Computed values

We ran r2SCAN+rVV10 on the reaction AlMe2(OiPr) → AlCH3* + CH3* + C3H7O* (in which further bonds part too; AlMe2(OiPr) = isopropoxodimethylaluminium) on clean Co(0001) surface (0.84 nm² cell) (remark: other bonds change too) and found that its QTAIM charge of the reacting Co atom at the transition state is 0.02 e, its QTAIM charge of the reacting Al atom at the transition state is 1.97 e and its QTAIM charge of the reacting O atom at the transition state is -1.15 e.